DFT results

MnTaO4 (I41md) was studied in r2SCAN, where its magnetization M equals 0.67 μ_B/atom.